Simulation summary

formula; space group; case; functional; remark; result; measured
ordered Ta₀.₅Nb₀.₅Te₄; P422; (100) facet, slab thickness = 19.4 Å; PET-MAD-S 1.6 (machine-learned potential); -; specific surface energy 0.05 J/m2; -
GaAlNP; P3m1; (112̄0) facet, slab thickness = 5.2 Å; LDA; -; calculated E_g^dir 1.301 eV; -
VTaC₂; P4/mmm; (110) facet, slab thickness = 10.8 Å; PBE; -; work function φ 3.88 eV; -
CoO₈I₂; R3̄; -; rev-vdW-DF2; -; volume 14.4 Å^3/atom; -
AlBNP; P6̄m2; C incorporated on the N sublattice, 1-in-12 replacement; LDA; -; "net magnetic moment of the simulation cell (spin only) 1 Bohr magnetons; maximum local spin moment 0.465 Bohr magnetons"; -
rutile HfO₂; -; (100) facet, slab thickness = 12.0 Å; TPSS; -; calculated E_g^dir 4.264 eV; bulk HfO2 (phase not stated): smallest direct gap = 5.9 eV
Li₂MgBi; P4/mmm; -; PET-OMat-S (machine-learned potential); -; "G_Hill 23.73 GPa; aggregate Young's modulus Y (VRH) 56.72 GPa; elastic stiffness c11 69.09 GPa; elastic stiffness c12 18.33 GPa; elastic stiffness c13 12.30 GPa; elastic stiffness c33 56.97 GPa"; -
beta-Ag₂Te; -; Sb incorporated on the Te sublattice, 1-in-8 replacement; r2SCAN; -; "lattice constant a 7.968 Å; unit cell dimension b 4.484 Å; length of lattice vector c 9.067 Å; avg. dopant–NN distance (8 neighbors) 2.894 Å; volume change per atom -0.994 %"; -
BaSrH3NSe6; P-62c; -; PBE+D3(BJ); doubtful: it includes the strain energy of another functional's geometry; mixing enthalpy with respect to P6̄2m Ba₂H₃NSe₆ and P6̄2m Sr₂H₃NSe₆ 5.974 meV/atom; -
Sn₂Si₃C₄Ge; R3m; -; MACE-MPA-0 (machine-learned potential); -; volume 14.9 Å^3/atom; -
CdZnSSe; Pmm2; -; PBEsol; -; "lattice constant a 4.005 Å; unit cell dimension b 4.055 Å; length of lattice vector c 5.792 Å"; -
Mg2Y3Lu; C2; -; r²SCAN+rVV10; doubtful: it includes the strain energy of another functional's geometry; mixing enthalpy with respect to R32 MgY₂ and R32 MgLu₂ -3.297 meV/atom; -
theta-Al2O3; C2/m; -; r²SCAN+D3(BJ)-ATM; -; "calculated widest band gap in the vicinity of the Fermi level 5.604 eV; calculated occupied-unoccupied gap 5.604 eV"; band gap = 7.4 eV (θ)
L21 MnCo₂Ge; -; Ni incorporated on the Co sublattice, 12.5% Ni doping; vdW-DF-C09; doubtful: the average over energy may be far from the value at the Fermi level itself, and can even change the other way; near-E_F spin polarization 25.74 %; -
B2 RuAl; Pm-3m; -; r2SCAN; -; formation energy per atom -0.73 eV atom⁻¹; formation enthalpy = -120 kJ/mol
HfTi₂N₃; I4/mmm; -; PBEsol; without LO-TO splitting; highest optical phonon frequency at Γ 622 cm^-1; -